When SrMg₃In₄ (space group P4/mmm) is calculated with r2SCAN, the states at the Fermi level per eV per atom of its element (Sr 4d) is 0.38, the states at the Fermi level per eV per atom of its element (In 5s) is 0.083 and the states at the Fermi level per eV per atom of its element (In 5p) is 0.38.
We ran r2SCAN+U shifted to the HSE06 gap on PaWO₄ (space group I4̄m2) and found that its calculated onset above band gap is 0.21 eV, its onset of direct absorption at 10 per μm is 2.38 eV, its direct absorption at 589 nm is 5.1 per μm and its efficiency of an ideal solar cell 0.5 μm thick by direct absorption is 21.0 %.
When Y₂CrN₃ (space group Immm) is calculated with r2SCAN, the states at the Fermi level per eV per atom of its element (Y 4d) is 0.078, the states at the Fermi level per eV per atom of its element (Cr 3d) is 0.45 and the states at the Fermi level per eV per atom of its element (N 2p) is 0.12.
When C₄H₁₁BBrF₄N (space group P2₁/m) is calculated with r2SCAN+rVV10, the elastic constant (C11) is 24.9 GPa, the elastic constant (C12) is 13.4 GPa, the elastic constant (C13) is 11.5 GPa, the elastic constant (C22) is 30.8 GPa, the elastic constant (C23) is 8.1 GPa and the elastic constant (C33) is 31.3 GPa.
When IrGe₂ (space group Fm3̄m) is calculated with r2SCAN (remark: metallic, and in good metals electrons carry most of the heat), the electronic thermal conductivity by Wiedemann Franz at 300 K is 33 W/(m K), the bulk over shear modulus is 6.27, the longitudinal sound speed is 4.20 km/s, the transverse sound speed is 1.52 km/s, the mean sound speed is 1.73 km/s, the Debye temperature is 199 K and the minimum lattice thermal conductivity is 0.60 W/(m K).
When Ca2MgZn4Ge3 (space group P-4m2) is calculated with r2SCAN, the unscreened plasma energy of free electrons is 3.65 eV, the least unscreened plasma energy over polarisations is 1.54 eV, the lowest plasmon is 13.66 eV, the sunlight absorbed by an opaque piece is 47 %, the daylight through a 10 nm film is 20 % and the width of hyperbolic range is 0.54 eV.
We ran r2SCAN on PdPtAu₂ (space group R3m) and found that its colour CIELAB (L*) is 84, its colour CIELAB (a*) is -1, its colour CIELAB (b*) is 4 and its colour CIELAB (C*) is 5.
We ran r2SCAN+rVV10 on Ca₄InN (space group Cmcm) and found that its mean Bader basin volume (Ca) is 17.0 Å³, its mean Bader basin volume (In) is 68.6 Å³ and its mean Bader basin volume (N) is 21.2 Å³.
When Tl2Y2US6 (space group C2/m) is calculated with r2SCAN+rVV10 shifted to the HSE06 gap, the refractive index at 589 nm (nearly perpendicular to the ab plane) is 2.36, the refractive index at 589 nm (at 6° from a) is 2.40 and the refractive index at 589 nm (at 3° from b) is 2.42.
We ran r2SCAN on K2TlYF6 (space group R3) and found that its hole mass (in the ab plane) is 3.2 m_e and its hole mass (along c) is 3.0 m_e.
We ran r2SCAN on SrAgAuZn₂ (space group Imm2) and found that its bulk modulus is 64 GPa.
When BaSrAs₃ (space group Cmmm) is calculated with r2SCAN+rVV10, the wavelength (dip in reflectance) is 600 nm and the reflectance (dip in reflectance) is 22 %.
When Rb₂NaAgBr₄ (space group Imma) is calculated with r2SCAN with spin–orbit coupling, the valence spin splitting is 0.00 meV, the valence spin splitting coefficient α is 0.00 eV Å, the conduction spin splitting is 0.00 meV and the conduction spin splitting coefficient α is 0.00 eV Å.
When Tl₂Ba₂S₃ (space group C2/m) is calculated with r2SCAN+rVV10 shifted to the HSE06 gap, the refractive index at 589 nm (along b) is 2.84, the refractive index at 589 nm (perpendicular to the ab plane) is 3.07 and the refractive index at 589 nm (along a) is 3.20.
When SmPuSbI₂ (space group P3m1) is calculated with r2SCAN+rVV10, the net moment without 4f moments is 5.71 μB per formula unit, the magnetisation without 4f moments is 0.37 T and the spin polarisation at Fermi level percent without 4f moments is 48.
We ran r2SCAN on VCrIr₆ (space group P6̄m2) and found that its log moment slope with log volume is 3.83 and its hydrostatic bulk modulus is 326 GPa.